Computed values

* Al2Ga2PAs2Sb (space group P1): mTASK harmonic average of the effective mass of holes over crystal directions 0.238 m_0
* NbWGe4(100) (space group C2/m, No. 12), t_film = 12.5 Å: SevenNet-l3i5 (machine-learned potential) E_surf 0.58 J m-2
* MnAlTe4 (space group P2/m, No. 10): HSE net magnetization 0.43 μ_B/atom
* Hf2ZrTiN4(010) (space group C2/m, No. 12), t_film = 7.9 Å: MACE-MPA-0 (machine-learned potential) E_surf 2.43 J m-2
* Si8C2Sn3Ge3 (space group C2, No. 5): DFT-LDA (remark: doubtful: it includes the strain energy of another functional's geometry) E_mix (ref. Si4CGe3 and Si4CSn3, both Pmm2) 20.10 meV per atom
* NiCu15 (space group P-6m2, No. 187), neutral oxygen at an interstitial site (O_i), periodic cell with 48 atoms: r²SCAN max. displacement of host atoms 0.173 Å
* K2LaO6At (space group Fm-3m, No. 225): PET-MAD-S 1.6 (machine-learned potential) (remark: without LO-TO splitting) highest optical phonon frequency at Γ 718 cm^-1
* Sc2Ag2C (space group R-3m, No. 166): r²SCAN+rVV10 average DOS within approximately ±0.2 eV of the Fermi level 0.395 states/eV per atom
* Zr3TiAs4 (space group P3m1), neutral As vacancy (site 2 of 4), 32-atom cell, from the pure elements: SG4 defect formation energy 3.91 eV
* TaTi2Sn2Se10 (space group C2/m, No. 12): r²SCAN+D3(BJ)-ATM formation energy from the elements -0.84 eV atom⁻¹
* Ag7Cu2 (space group C2/m), neutral Ag vacancy (site 3 of 4), 36-atom cell, Cu-rich: BEEF-vdW (remark: doubtful: it includes the strain energy of another functional's geometry) defect formation energy 0.60 eV
* ScTaN2 (space group P63/mmc), V substituting for Sc, 1 in 8: GGA-PBEsol average DOS within approximately ±0.4 eV of the Fermi level 0.143 states/eV per atom, spin polarisation in the vicinity of the Fermi level 68.78 %, net spin magnetisation per cell 2.057 μ_B, largest atomic spin magnetic moment 1.703 μ_B
* Cs2AgAuCl4F2 (space group Fmmm, No. 69): HSE formation energy from the elements -1.39 eV atom⁻¹
* SrAuAs (space group P63/mmc): r²SCAN+SOC volume per atom 24.7 A^3/atom
* Hf3Rh2PdAl3 (space group P-62m), (10-10) surface, 12.3 Å film: r²SCAN calculated bandgap energy 0.00 eV
* MgY2GeO6 (space group R-3), neutral Mg vacancy, 40-atom cell: r²SCAN net spin magnetisation per cell 2 μ_B, largest atomic spin magnetic moment 0.185 μ_B